Fm-3m Pt(100)/P2_12_12 Pd7Se4(010) interface, lattice match 2 by r2SCAN+rVV10 => work of interfacial separation 2.72 J/m^2, shortest interfacial contact distance 2.49 Å, work function difference (Pt minus Pd7Se4) 0.894 eV
Fm-3m Al(111) on P63/mmc Cd(0001) by r2SCAN+rVV10 => work of interfacial separation 1.09 J/m^2, shortest interfacial contact distance 2.87 Å, work function difference (Al minus Cd) 0.391 eV